First-principles data

[r²SCAN+rVV10] Ru(0001) (clean surface), surface Ru atom (bonded to H and 9 Ru, and to Si of the adsorbate; 0.1 Å above the adsorbate-free surface's top heavy atom; one of 2 alike) beside reacted SiH2(NHtBu)2 (split into C8H21N2Si (on Ru) and H (on Ru)), coverage 0.63 per nm² (remark: other products may be lower): Ru-H bond distance = 1.81 Å, d_min(Ru–Ru) = 2.64 Å, longest Ru-Ru bond distance = 2.79 Å, Ru–Si bond length to the adsorbate = 2.35 Å